Simulation summary

In$_2$SeMoO$_8$ in Cmmm / MACE-MPA-0 (machine-learned potential) / bulk modulus 145 GPa
Zn$_4$Cd$_2$SeS$_5$ in P1 / Stillinger-Weber (force field) / bulk modulus 73 GPa